Computed values

| compound | space group | functional | calculated E_gap [eV] |
|---|---|---|---|
| In3B2PAs4 | Imm2 | r2SCAN | 0.00 |
| TiMo3 | No. 225 | SCAN+rVV10 | 0.00 |
| Mg2Pb2Se3Te | P1 | r2SCAN | 1.40 |
| Rb2GeClIBr2 | Immm | evGW0@r2SCAN | 1.88 |